1. initially bare wurtzite ZnO(10-10) with 6.0 O per 100 Å² each replaced by 2 F, 1.34 nm² supercell: r2SCAN+rVV10 (remark: from a provisional projection) mean F-Zn ICOHP for added F bonded to 2 Zn -1.72 eV, mean fluorine–zinc bond order (ICOBI) for added fluorine bound to 2 Zn 0.19